| Formula | Symmetry | Case | Functional | Remark | Calculated band gap [eV] | experimental value |
|---|---|---|---|---|---|---|
| Si7 Sn1 | I-42m, tetragonal | - | GW (G0W0 from PBE) | - | 0.89 | - |
| ZrSiSe4 | P-4m2 | - | GGA-PBE | - | 0.00 | - |
| Hf1 Pt1 S2 Se2 | Imm2, orthorhombic | - | HSE | - | 1.03 | - |
| LaPb2TaO6 | R3 | R3 order with 64% unlike pairs | HSE06@PBE | - | 3.41 | - |
| 1T-HfSe2 | P-3m1, trigonal | uniaxially strained by -1.6% along [11-20] | HSE06@PBE | - | 0.83 | unstrained HfSe2 (P-3m1): band gap = 1.1 eV |
| Al2 As1 B2 N3 | Pmm2, orthorhombic | - | HSE06@PBE | - | 1.92 | - |
| Nb6 Pd1 Pt1 | P4/mmm, tetragonal | +0.5% equibiaxial strain in (110) | GGA-PBE | - | 0.00 | - |
| La2GeBr2 | R-3m | - | DFT-LDA | - | 0.35 | - |
| Bi1 Nb1 O4 | Cmmm, orthorhombic | at p = 16 GPa | GGA-PBE | - | 1.04 | Bi1 Nb1 O4 (phase not stated) at ambient pressure: band gap = 3.5 eV |
| Li1 Na2 O4 Sb1 | P-6m2, hexagonal | -1% equibiaxial strain in (0001) | HSE03 | - | 0.00 | - |
| Ni1 Ti2 | Fm-3m, cubic | - | vdW-DF-C09 | - | 0.00 | - |
| Br6 Cs2 In1 Y1 | Fm-3m, cubic | - | HSE03 | - | 3.27 | - |
| Cd1 O1 | Fm-3m, cubic | - | r²SCAN | doubtful: so small a gap may close between the k-points | 0.06 | optical gap = 2.5 eV (direct) |
| tetragonal Ruddlesden-Popper Sr3Hf2O7 | - | uniaxially strained by +2.4% along [110] | GGA-PBE | - | 3.54 | - |
| orthorhombic CsPbBr3 | - | +1.2% equibiaxial strain in (001) | GGA-PBEsol | - | 2.71 | - |
| S10 Sn4 Zr1 | P-3m1, trigonal | +1.6% equibiaxial strain in (0001) | HSE06@PBE | - | 1.81 | - |
| F6 Li1 Mg2 Na1 | Amm2, orthorhombic | +2% equibiaxial strain in (100) | GGA-PBEsol | - | 6.64 | - |
| S1 Se1 Sn1 | - | atomically thin sheet | HSE | - | 1.65 | - |
| TiNbSi4 | F222 | -3.6% biaxial strain in the (010) plane | GGA-PBEsol | - | 0.00 | - |
| ε-FeSi | - | - | PBE+SOC | doubtful: the gap is so narrow that the bands may be crossed or inverted | 0.13 | band gap = 0.06 eV (cubic, approximate, below 100 K; gap closes at higher temperature) |
| O3 Y2 | Pbcn, orthorhombic | - | HSE06@PBE | - | 6.13 | O3 Y2 (Ia-3): band gap = 5.5 eV |
| orthorhombic Ca2Si | - | uniaxially strained by -3% along [010] | GW (G0W0 from PBE) | - | 0.78 | unstrained Ca2Si (Pnma): band gap = 0.9 eV (298 K, from conductivity slope or optical absorption edge, not stated which) |
| Hg1 Mg1 S2 | R3m, rhombohedral | - | GLLB-SC | - | 1.91 | - |
| AgAu2 | Immm | -4.5% biaxial strain in the (001) plane, other dimensions held | GGA-PBE | - | 0.00 | - |
| Sc2 Se1 Te2 | - | atomically thin sheet | HSE | - | 1.47 | - |
| Ir1 Pt2 | Immm, orthorhombic | +1% equibiaxial strain in (001) | DFT-LDA | - | 0.00 | - |
| Cu3 Pd1 | Pm-3m, cubic | constrained to the AuCu3 lattice | LDA+SOC | - | 0.00 | unstrained Cu3 Pd1 (Fm-3m): band gap = 0 eV (a metal, no gap) |
| Al2 Se1 Te1 | P6_3mc, hexagonal | - | GW (G0W0 from PBE) | - | 1.71 | - |
| Hf1 Te8 W1 | P422, tetragonal | -0.75% equibiaxial strain in (001) | GGA-PBE | - | 0.00 | - |
| O2 Sr1 | I4/mmm, tetragonal | - | PBE0 | - | 5.45 | - |
| Al1 In1 O3 | P6_3/mmc, hexagonal | uniaxially strained by -0.5% along [0001] | PBEsol0 | - | 4.65 | - |
| Cd1 Hf1 O3 | C2/m, monoclinic | - | r²SCAN | - | 3.14 | - |